Computed values

r2SCAN meta-GGA gives Cu3 S8 Ti3 [R-3m, rhombohedral] a DOS within ~0.4 eV of EF of 0.377 states/eV per atom, a Hill shear modulus of 27.17 GPa, a Young's modulus E in the Hill approximation of 74.46 GPa, an elastic constant C11 of 152.2 GPa, an elastic constant C12 of 68.18 GPa and an elastic constant C13 of 65.47 GPa. HISS+SOC predicts that the (11-20) surface of Cd3S2Te [P3m1] (10.7 Å film) has a theoretical energy band gap of 2.12 eV.